Calculated properties

compound  symmetry  system  theory  remark  result
gaseous SiH2(NsBu2)  -  name: (di-sec-butylamido)dihydridosilicon  G0W0@ωB97X-D3(BJ)//ωB97X-D3(BJ)  not checked against measurements  binding energy of occupied level 1, counted from the highest, with levels of like energy grouped 7.0 eV; binding energy of occupied level 2, counted from the highest, with levels of like energy grouped 8.6 eV; binding energy of occupied level 3, counted from the highest, with levels of like energy grouped 9.6 eV; binding energy of occupied level 4, counted from the highest, with levels of like energy grouped 11.1 eV; binding energy of occupied level 5, counted from the highest, with levels of like energy grouped 11.2 eV; binding energy of occupied level 6, counted from the highest, with levels of like energy grouped 11.8 eV
AlH(CH3)2 + H2 → AlH2(CH3) + CH4 (gas-phase protonolysis)  -  -  ωB97X-D3(BJ)  -  Al-H distance (new bond, first product) 1.59 Å; Mayer bond order of the first product's new aluminum–hydrogen bond 0.95; q_Hirshfeld(Al) in product 1 0.52 e; d(H–C) of the new bond in the second product 1.10 Å; Mayer bond order between the newly bonded H and C atoms in the second product 1.00
SiO2(101) surface (α-cristobalite) bearing 4.9 OH/nm² as single silanols  -  reaction O-Si(nPr)Cl2* + H → O-SiCl2* + C3H8 (ligand's removal by a hydrogen atom; following O-H* + Si(nPr)Cl3 → O-Si(nPr)Cl2* + HCl; the grafted Si is bonded to one O of the surface), 1.63 nm² cell  RPBE//r2SCAN+rVV10  not checked against measurements  reverse activation barrier, largest minimum-to-saddle rise 1.88 eV
Al2O3 on In3GaZn2O8 (both amorphous)  -  added F atom (bonded to 2 Al at 1.80 to 1.97 Å with an angle of 103°; 5.1 Å into the amorphous Al2O3 from the interface) at an O vacancy with added F (charge +1; 5.1 Å into the amorphous Al2O3 from the interface) in a stack  PBEsol ΔSCF on HSE06 geometries  atoms' shifts narrowly missed their lab check; one small model of the interface  core-level F 1s binding energy (on a scale that puts the mean O 1s line of the amorphous Al2O3 at 531 eV, calibrated to one measured line of each element) 687.02 eV
the reaction Rh(CH2CHCH2)(CO)2* → Rh(CH2CHCH)(CO)2* + H* on Al/Rh-terminated RhAl(110) precovered with 4.0 C2H5 per nm²  -  1.01 nm² cell  harmonic transition-state theory on r2SCAN+rVV10//rev-vdW-DF2  the same calculation in rev-vdW-DF2 missed its lab check on clean surfaces' barriers; the layer rearranges into a higher form than its reference, and a lower one may exist; the barrier may be too high, as the path starts above the reactants' lowest state; may be too fast, as any rise to the separated fragments isn't counted  log₁₀ of the forward rate constant kf (s⁻¹) at 200 °C -1.0; log₁₀ of the forward rate constant kf (s⁻¹) at 300 °C 1.5; log₁₀ of the forward rate constant kf (s⁻¹) at 400 °C 3.2
HfO2  Pca21  hafnium-site tungsten, charge -2, spin 1, about C1 symmetry, nucleus: Hf with 8 O at 2.03 to 2.76 Å, 3.7 Å from the atom with the most spin  PBEsol on HSE06 geometries  hardly checked against measurements for such a metal; this charge is never the stable one; the electron may be partly the host's own; the isotropic part lacks core polarization  isotropic hyperfine coupling constant of ¹⁷⁷Hf 9.04 MHz; dipolar ¹⁷⁷Hf hyperfine coupling constant T (A∥ = a_iso + 2T) 0.29 MHz
Si  -  substitutional barium, charge +1, 1 unpaired electron, Ba relaxed off the site, no free-carrier scattering, 1e20 defects/cm³  r2SCAN + T-matrix and Boltzmann transport  this method missed its lab check on dopants that give free carriers; leaves out scattering by the defect's spin or reorientation; rough, as an atom is too loosely held to be harmonic  LTC at 300 K with the defect modelled solely by its mass difference ΔM 70.3 W/m·K; LTC at 300 K with the defect modelled solely by changes in interatomic force constants 41.6 W/m·K
tetragonal (P42/nmc) ZrO2 with Al on 3.12% of the cation sites and H on 1.56% of the anion sites  -  stress-free, one quasi-random Zr31AlO63H cell  HSE06 on r2SCAN+rVV10 geometries  the same calculation in r2SCAN+rVV10 missed its lab check  ΔE vs. Pca2_1 19.3 meV per formula unit
interstitial Sn in phosphosilicate glass, one P to every eight Si  -  mean over cells' lowest sites  PBEsol on r2SCAN geometries  not checked against measurements; the glass is a bond-switching model  transition level (+2/0) above Ev 2.28 eV
Si on Hf's site near the interface of amorphous HfO2 on amorphous SiO2  -  0.3 Å into the amorphous HfO2 from interface 2, at a site bonded to 7 O  hybrid DFT (HSE06)  one site in one model; involves a charge at which the stack's own anions bond to each other; not converged with the cell's size; this method missed its lab check; includes rebonding  total mass-weighted displacement, +2/0 23.2 amu^½ Å
amorphous gallium-zinc oxide (2:1 Ga:Zn)  -  O atom (bonded to 2 Ga and 2 Zn; 3.18 Å from the defect) at an O vacancy holding one H (charge -1; as H on metal; the missing O was bonded to 2 Ga and 2 Zn; nearest metals Ga at 1.8 Å, Zn at 2.1 Å, Zn at 2.1 Å, Ga at 2.4 Å and Ga at 3.3 Å)  DFT (r2SCAN)  not checked against measurements; a learned potential made the glass; metals trap two of the electrons; includes a lasting rearrangement of the glass; without the cell's charged background, about 0.2 eV higher per unit of positive charge; with the core hole its sign may differ  initial-state O 1s core-level binding energy shift relative to the O average in the defect-free film 0.30 eV; change in the atom's initial-state O 1s binding energy on introducing the defect 0.14 eV
amorphous In-Ga-Zn oxide (In:Ga:Zn = 10:1:1)  -  In atom (bonded to 5 O at 2.03 to 2.30 Å), defect-free, quenched sample 7  LAK on r2SCAN geometries  such values missed their lab check, which had only other elements; a learned potential made the glass  ¹¹⁵In quadrupole coupling C_Q (eQV_zz/h) 289 MHz
the reaction NiCl* + H* → Ni* + HCl* on Al-terminated NiAl(100)  -  -  optB88-vdW//rev-vdW-DF2  the same calculation in rev-vdW-DF2 missed its lab check; freeing the products takes more than this barrier; the path's real top is probably higher; only an estimate, as no saddle converged; a reactant or product has no intact minimum  activation energy relative to the separately adsorbed reactants 2.32 eV
adsorbate-free Rh(111)  -  band of the antisymmetric Co-C stretch of CH bonded to two C and Co (2 modes per cell) at the reacting site after the step CoCp(CO)2 → Co(C5H5)(CO)* + CO*, 1.0 nm² cell  DFT (PBEsol)  the product may have lower forms  mean bond length ⟨r⟩ of the stretching bonds 2.056 Å
ZnS  F-43m  in tension along [100], other stresses relaxed  DFT (r2SCAN)  not checked against measurements; in r2SCAN an instability sets in before the peak  engineering tensile strain at peak stress 50 %
Sn substituting for Au at the Σ9 (221)[1-10] symmetric tilt grain boundary in fcc Au  -  one Sn atom per 0.51 nm² of boundary, pulled along its normal at 0 K with the lateral lattice held, 76-site bicrystal 5.8 Å across at its narrowest with boundaries 13 Å apart, strain counted from the clean bicrystal's length, tension positive  DFT (r2SCAN)  not fully relaxed  normal stress at 11.25% strain 7.1 GPa; normal stress at 15% strain 6.0 GPa; normal stress at 21% strain 5.4 GPa